Calculated properties

YbCr₂Si₂ (I4/mmm)
functional: r2SCAN
interband imaginary permittivity ε″ at 3 eV: 14
interband imaginary permittivity ε″ at 5 eV: 6.4

Sc₆RhO₁₂ (R3̄)
functional: r2SCAN
elastic constant C15: 15.3 GPa

SrYCuSi3 (Fmmm)
functional: r2SCAN
elastic constant C44: 55.7 GPa
elastic constant C55: 73.8 GPa
elastic constant C66: 53.9 GPa

CaSiTeO₆ (P312)
functional: GW (G0W0 from r²SCAN)
calculated Eg^dir: 6.90 eV
quasiparticle weight at the valence band maximum: 0.79
Z factor at the conduction band edge: 0.84
calculated band gap with SOC: 6.61 eV
calculated direct band gap with SOC: 6.90 eV

BaCu₂S₂ (I4₁/amd)
functional: r2SCAN
me* (DOS): 0.45 m_0
300 K effective density of conduction-band states NC: 7.5e+18 per cm³
energy of the next conduction band above the lowest one: 0.00 eV
mh: 1.1 m_0
hole density-of-states effective mass: 3.1 m_0
valence-band effective DOS at room temperature: 1.4e+20 per cm³

Ru₂PtGa₃ (Cmmm)
functional: r2SCAN
Ru 4d partial density of states at the Fermi level per eV per Ru atom: 0.35
Pt 5d partial density of states at the Fermi level per eV per Pt atom: 0.11
Ga 4s partial density of states at the Fermi level per eV per Ga atom: 0.027
Ga 4p partial density of states at the Fermi level per eV per Ga atom: 0.083

ordered Zr₀.₁₂₅Ti₀.₈₇₅N (Fm3̄m)
functional: r2SCAN
small-sphere absorption in water over the 400–700 nm range: 46 μm²/μm³
small-sphere absorption in water over the 700–1350 nm range: 1.4 μm²/μm³

Ca₂Cu₂In (Cmmm)
functional: r2SCAN
ρλ along the worst axis: 15.6 ×10⁻¹⁶ Ω m²